First-principles data

InSbO4 (indium antimonate) in Cmmm; r²SCAN+rVV10; formation energy: -1.76 eV atom⁻¹
Cr2NdSi2C in P4/mmm; r²SCAN; mass density: 6.03 g/cc; formation energy with respect to competing phases: 28 meV atom⁻¹; density of states at the Fermi energy: 0.43 per eV per atom
Cd16Hg8Mg8TeSe31 in Cm; HSEsol; cell volume per atom: 27.8 Å³/atom
MgIr2O6 in P-31m, neutral O vacancy; r²SCAN; ΔM_tot per vacancy: 0.00 μ_B
LaI3 in Cmcm; r²SCAN+rVV10; cell volume per atom: 39.1 Å³/atom
GeAs4Se7 in P-3m1; HSE; computed band gap: 0.74 eV
InZn2Ti in P4/mmm; r²SCAN+rVV10; bulk modulus B: 108 GPa
Ba2LaBiO6 in C2/m; DD-r²SCANH with spin-orbit coupling; computed band gap: 4.26 eV [measured: optical gap 1.77 eV (monoclinic double perovskite, powder, diffuse reflectance)]
rocksalt lanthanum antimonide in Fm-3m; r²SCAN+rVV10; mass density: 6.21 g/cc; cohesion energy: 5.03 eV atom⁻¹; density of states at the Fermi energy: 0.072 per eV per atom [measured: cohesive energy 913 kJ/mol (heats of formation)]
AlNb4C3 in P6_3/mmc; r²SCAN; cell volume per atom: 13.0 Å³/atom
SnMg2SiP4 in I-4; HSE; energy cost of the most favourable interchange of two atoms of different species: 0.21 eV
BaMo3Te3 in P63/m, (21-30) surface; r²SCAN+rVV10 (remark: perhaps lowered by a distortion); surface energy: 0.57 J/m²
Ba5B3O9CN in C222_1; HSE; computed minimum direct band gap: 5.07 eV; computed SOC-corrected band gap: 5.06 eV
ordered HgSe0.75S0.25 in Pmn2_1; r²SCAN+rVV10; net magnetic moment μ: 0.00 μB/atom
orthorhombic gadolinium aluminate, (1 2 1)-oriented surface; r²SCAN; surface energy: 1.58 J/m²
HfMoSi in Pnma; r²SCAN; formation energy: -0.74 eV atom⁻¹